We ran r2SCAN+rVV10//rev-vdW-DF2 on the reaction CH3CH2CH* → CH3CH2C* + H* on Ru(10-11) (remark: not checked against measurements) and found that its reaction energy at infinite separation of the adsorbed species is -1.04 eV.
We ran RPBE//rev-vdW-DF2 on SiBr<sub>2</sub>CH<sub>3</sub>* dissociation into SiBrCH<sub>3</sub>* and Br* on the Si-terminated C49-TiSi<sub>2</sub>(021) surface (a < c < b) (remark: not checked against measurements) and found that its reaction energy at infinite separation of the adsorbed species is -0.54 eV.
When the reaction Zr-O + NH3 → Zr-NH2 + H-O of one molecule with one Zr-O bond in amorphous ZrO2 (mean over 3 typical bonds) is calculated with rev-vdW-DF2 on r2SCAN+rVV10 geometries (remark: the same calculation in r2SCAN+rVV10 missed its lab check on reaction energies; a learned potential made the glass; the search is unsure in glasses with a metal; at some sites the attacked bond doesn't fully break; at some sites it includes a lasting rearrangement of the glass), the overall reaction energy from the free gas molecule and guest-free glass to the product (negative if downhill) is 1.94 eV.
When the reaction Cu(CH3N(CH3)CH2CH(CH2)O)(dmap)* → Cu(dmap)* + CH3N(CH3)CH2CH(CH2)O* on Al-terminated θ-CuAl2(001) (dmap: 1-dimethylamino-2-propoxide) is calculated with rev-vdW-DF2 (remark: this method puts whole depositions too far uphill; a bond is so stretched that an adsorbate may be little more than its pieces; the surface itself rearranges), the reaction energy at infinite separation of the adsorbed species is -1.34 eV.
We ran r2SCAN+rVV10//rev-vdW-DF2 on AlH(CH<sub>3</sub>O)* → AlH* + CH<sub>3</sub>O* on Al-terminated Al<sub>3</sub>Ta(110) (remark: this method puts whole depositions too far uphill) and found that its reaction energy at infinite separation of the adsorbed species is 0.78 eV.
When the reaction Si-N + NH3 → Si-NH2 + H-N of one molecule with one Si-N bond in amorphous SiOCN network in which 11% of the atoms are hydrogen (simulation cell Si<sub>40</sub>O<sub>40</sub>N<sub>18</sub>C<sub>10</sub>H<sub>14</sub>) (at one 1.8 Å bond picked for a low transition state, with the attacked Si bonded to 1 O, 2 N and 1 C, and the leaving N to 3 Si at angles of 111° and 131° to the bond) is calculated with r2SCAN on r2SCAN+rVV10 geometries (remark: the same calculation in r2SCAN+rVV10 missed its lab check on reaction energies; the glass is a bond-switching model), the overall reaction energy from the free gas molecule and guest-free glass to the product (negative if downhill) is -0.39 eV.
We ran optB88-vdW//r2SCAN+rVV10 on the reaction Mo(NMe2)4 → Mo(NMe2)3* + NMe2* (Mo(NMe2)4 = tetrakis(dimethylamido)molybdenum) at a full inhibitor layer of acetylacetone (enol) (bound by Hacac → C5H7O2* + ½ H2; 3.3 per nm²), less one molecule per cell, on clean Mo(110) (1.54 nm² cell) (remark: not checked against measurements; a product has no bond to the surface, and might desorb) and found that its reaction energy from the separated reactants to the adsorbed products is -0.08 eV.
When the reaction HfCl4 → HfCl3* + Cl* at a full inhibitor layer of methanesulfonic acid (bound by MeSO3H → CH3SO3* + ½ H2; 5.4 per nm²) on clean Cu(111) (1.48 nm² cell) is calculated with rev-vdW-DF2//r2SCAN+rVV10 (remark: not checked against measurements; the inhibitors move aside, over an unknown barrier; the reference layer relaxed to a lower form), the reaction energy from the separated reactants to the adsorbed products is -1.82 eV.
We ran rev-vdW-DF2 on MoO(HCl)(NH<sub>2</sub>)Cl* dissociation to MoO(NH<sub>2</sub>)Cl* + HCl* on β-Mo<sub>2</sub>N(001) (Mo/N termination) (remark: this method puts whole depositions too far uphill) and found that its reaction energy at infinite separation of the adsorbed species is -0.27 eV.
We ran RPBE//rev-vdW-DF2 on the decomposition of adsorbed cyclo[CH(SiH)CHCHCHCH] to surface-bound cyclopentadienyl and SiH on the silicon-terminated (10-11) face of hexagonal MoSi<sub>2</sub> (remark: not checked against measurements) and found that its reaction energy at infinite separation of the adsorbed species is 0.15 eV.
When the reaction NH2* + aniline → NHPh* + NH3 on Si(100)-(2×1), with one NH2 and one H on each dimer, and every NH2 on the same side of the row (1.18 nm² cell) is calculated with ωB97M-V//r2SCAN+rVV10 (remark: not checked against measurements), the reaction energy from the separated reactants to the adsorbed products is -0.67 eV, the overall energy change of reaction from isolated reactants to isolated products is -0.26 eV and the desorption energy of the gaseous by-product is 0.41 eV.
When the reaction C6H13S* → C6H13* + S* at a full inhibitor layer of hexanethiol (bound by HexSH → C6H13S* + ½ H2; 6.1 per nm²) on clean W(110) (1.48 nm² cell) is calculated with rev-vdW-DF2//r2SCAN+rVV10 (remark: r2SCAN+rVV10 missed its lab check on layers' densities and losses; the products may lie far above their lowest places; the reference surface relaxed to a lower form), the reaction energy ΔE, products in the adsorbed state is -0.08 eV.
We ran rev-vdW-DF2//r2SCAN+rVV10 on the reaction MoCl5 → MoCl4* + Cl* at a full inhibitor layer of hexafluoroacetylacetone (enol) (bound by Hhfac + OH* → C5HO2F6* + H2O; 2.7 per nm²), less one molecule per cell, on amorphous Al<sub>2</sub>O<sub>3</sub> with 7.2×10¹⁴ OH/cm² (1.11 nm² cell) (remark: not checked against measurements; in the adsorbed product the ligand only bridges to the surface; one patch of a glass that a learned potential made; the slab has a lower form) and found that its reaction energy from the separated reactants to the adsorbed products is -0.14 eV.
We ran rev-vdW-DF2 on Al(N(CH<sub>3</sub>)<sub>2</sub>)Cl* → AlCl* + N(CH<sub>3</sub>)<sub>2</sub>* on the Al/Co-terminated CoAl(110) surface (remark: this method puts whole depositions too far uphill) and found that its reaction energy at infinite separation of the adsorbed species is 0.18 eV.
We ran rev-vdW-DF2 on the reaction cyclo[C(CHCH2)CHCHCHCH]* → cyclo[C(CCH2)CHCHCHCH]* + H* on Al/Ir-terminated IrAl(110) (remark: not checked against measurements) and found that its reaction energy at infinite separation of the adsorbed species is 0.42 eV.
When the reaction Ir(CH2CHCH2)3* + O* → Ir(CH2CHCH2)2(CH2CCH2)* + OH* on Ir(211) is calculated with RPBE//rev-vdW-DF2 (remark: this method puts whole depositions too far uphill), the reaction energy at infinite separation of the adsorbed species is -0.54 eV.
When the reaction SiF2I* → SiFI* + F* on Ni-terminated δ-Ni2Si(100) (axes b < a < c) is calculated with optB88-vdW//rev-vdW-DF2 (remark: not checked against measurements; a bond is so stretched that an adsorbate may be little more than its pieces; an adsorbate has partly split), the reaction energy at infinite separation of the adsorbed species is 0.67 eV.
We ran rev-vdW-DF2 on the formation of surface-bound cyclopentadiene and H* from cyclo[CH<sub>2</sub>CH<sub>2</sub>CHCHCH]* on RhAl(110) terminated by both aluminum and rhodium (remark: not checked against measurements) and found that its reaction energy at infinite separation of the adsorbed species is -0.40 eV.
We ran optB88-vdW//rev-vdW-DF2 on C–H bond cleavage in chemisorbed CH, leaving C and H adatoms on Rh(111) (remark: not checked against measurements) and found that its reaction energy at infinite separation of the adsorbed species is 0.35 eV.
When the reaction Ru(tmm)(CO)3 → Ru(tmm)(CO)2* + CO (Ru(tmm)(CO)3 = tricarbonyl(trimethylenemethane)ruthenium) at a full inhibitor layer of dichlorodimethylsilane (bound by SiMe2Cl2 + H* → SiC2H6Cl* + HCl; 2.6 per nm²), less one molecule per cell, on a-Si<sub>3</sub>N<sub>4</sub> with 4.3 NH<sub>2</sub>/nm² and 4.3 NH/nm² (1.16 nm² cell) is calculated with rev-vdW-DF2//r2SCAN+rVV10 (remark: not checked against measurements; its edge-sharing tetrahedra may be unusually reactive; one patch of a glass that a learned potential made; the slab has a lower form), the reaction energy from the separated reactants to the adsorbed products is 0.94 eV and the overall energy change of reaction from isolated reactants to isolated products is 1.03 eV.
We ran r2SCAN+rVV10//rev-vdW-DF2 on Ni(CH<sub>2</sub>CHCH<sub>2</sub>)(CH<sub>2</sub>CHCH)* dissociation into Ni(CH<sub>2</sub>CHCH<sub>2</sub>)* and CH<sub>2</sub>CHCH* on the Ni/Si-terminated NiSi(111) surface (remark: this method puts whole depositions too far uphill) and found that its reaction energy at infinite separation of the adsorbed species is -0.68 eV.
When the reaction O-H* + O-Hf(C5H5)(NMe2)2* → (O)2Hf(C5H5)(NMe2)* + HNMe2 (later ligand exchange; following O-H* + HfCp(NMe2)3 → O-Hf(C5H5)(NMe2)2* + HNMe2; the grafted Hf is bonded to one O and one OH of the surface) on amorphous HfO2 with 6.7 OH per nm² (1.19 nm² cell) is calculated with r2SCAN+rVV10 (remark: not checked against measurements; one patch of a glass that a learned potential made), the E<sub>rxn</sub> to fully separated products is -0.47 eV and the ΔE(ads. products), pre-desorption reaction energy is -0.20 eV.
We ran r2SCAN+rVV10//rev-vdW-DF2 on SiCl<sub>3</sub>N(CH<sub>3</sub>)<sub>2</sub>* → N(CH<sub>3</sub>)<sub>2</sub>* + SiCl<sub>3</sub>* on Si-terminated TaSi<sub>2</sub>(10-12) (remark: not checked against measurements) and found that its reaction energy at infinite separation of the adsorbed species is -0.88 eV.
We ran HSE06-D3(BJ)//r2SCAN+rVV10 on the etch step (*O)3Si(CH3) + HF(g) → (*O)2SiF(CH3) + *OH (HF breaking the Si-O back bond) on non-crystalline SiO<sub>2</sub> carrying 4.1 Si-CH<sub>3</sub> moieties per nm² (at the Si that starts bonded to O at 1.62, O at 1.64, O at 1.67 and C at 1.85 Å, whose 1.62 Å bond breaks, 1.45 nm² cell) (remark: not checked against measurements; may include the release of crowding strain; one patch of a glass that a learned potential made; one site of one small amorphous model) and found that its relative energy of the product (separated reactants = 0) is -0.08 eV.
We ran PBE0-D3(BJ) on r2SCAN+rVV10 geometries on the reaction Ta-O + H2O → Ta-OH + H-O of one molecule with one Ta-O bond in Ta<sub>2</sub>O<sub>5</sub> (amorphous) (at one 2.06 Å bond picked for a low transition state, with the attacked Ta bonded to 5 O, and the leaving O to 2 Ta at an angle of 139° to the bond) (remark: the same calculation in r2SCAN+rVV10 missed its lab check on reaction energies; a learned potential made the glass; other bonds change too; the search is unsure in glasses with a metal; the attacked bond doesn't fully break) and found that its overall reaction energy from the free gas molecule and guest-free glass to the product (negative if downhill) is -0.37 eV.
When the reaction AlFI<sub>3</sub>(a) → AlFI<sub>2</sub>(a) + I(a) on Al-terminated γ-TiAl(110) is calculated with RPBE//rev-vdW-DF2 (remark: this method puts whole depositions too far uphill), the reaction energy at infinite separation of the adsorbed species is -0.48 eV.
When the reaction P-O + H2O → P-OH + H-O of one molecule with one P-O bond in BPSG with an atomic ratio B:P:Si = 3:2:14 (modeled as Si<sub>28</sub>B<sub>6</sub>P<sub>4</sub>O<sub>75</sub>) (at one 1.56 Å bond picked as typical, with the attacked P bonded to 4 O, and the leaving O to 1 P and 1 Si at an angle of 147° to the bond) is calculated with PBE0-D3(BJ) on r2SCAN+rVV10 geometries (remark: the same calculation in r2SCAN+rVV10 missed its lab check on reaction energies; the glass is a bond-switching model), the overall reaction energy from the free gas molecule and guest-free glass to the product (negative if downhill) is -0.46 eV.
We ran r2SCAN+rVV10//rev-vdW-DF2 on the reaction RuH2(PF3)4* + H* → RuH(PF3)4* + H2* on Ru/Si-terminated CsCl-type RuSi(110) (remark: this method puts whole depositions too far uphill) and found that its reaction energy at infinite separation of the adsorbed species is -0.10 eV.
We ran optB88-vdW//rev-vdW-DF2 on the elementary step cyclo[CH(SiI)CHCHCHCH]* → cyclo[CH(Si)CHCHCHCH]* + I* on the Co/Si-terminated CoSi(100) surface (remark: not checked against measurements) and found that its reaction energy at infinite separation of the adsorbed species is 0.26 eV.
We ran r2SCAN+rVV10 on the reaction OH* + AcOH → OAc* + H2O (AcOH = acetic acid) on Cu<sub>2</sub>O(100) surface bearing 5.6 bridging OH groups per nm², representing the native oxide of copper (1.43 nm² cell) (remark: not checked against measurements) and found that its reaction energy from the separated reactants to the adsorbed products is -0.54 eV, its overall energy change of reaction from isolated reactants to isolated products is -0.21 eV and its desorption energy of the gaseous by-product is 0.33 eV.
When the reaction N-H* + PH2(tBu) → N-PH(tBu)* + H2 (PH2(tBu) = (tert-butyl)phosphine) on amorphous Si2N2O with 1.7 NH2, 3.4 OH and 3.4 NH per nm² (1.18 nm² cell) is calculated with r2SCAN+rVV10 (remark: not checked against measurements; its edge-sharing tetrahedra may be unusually reactive; one patch of a glass that a learned potential made; the slab has a lower form), the overall energy change of reaction from isolated reactants to isolated products is -0.08 eV.
We ran optB88-vdW//rev-vdW-DF2 on the decomposition of COH* to CO* and H* on the Sc/Si-terminated (010) surface of ScSi indexed with c < a < b (remark: not checked against measurements; the program warned about an electronic state) and found that its reaction energy at infinite separation of the adsorbed species is -1.46 eV.